DFT results

| Crystal | System | Functional | Remark | Sc 2p XPS chemical shift vs. Sc on the Si site (q = -1) [eV] | Initial-state term of ΔEB(Sc 2p) (reference: Sc on the Si site, defect charge -1) [eV] | Final-state screening term in ΔEB(Sc 2p) relative to Sc_Si(q = -1) [eV] |
|---|---|---|---|---|---|---|
| 4H-SiC | Sc-F pair (Sc(Si)–F(i)), 4H polytype, charge 0, on the C site with 4 Si at 1.89 Å and the Si site with 4 C at 1.88 to 1.89 Å, atom: Sc with 1 F at 1.87 Å, 4 C at 2.08 to 2.20 Å and 3 Si at 2.58 to 2.59 Å, part of the defect | r²SCAN ΔSCF | such values missed their lab check, which had only other elements | 0.04 | -0.02 | 0.06 |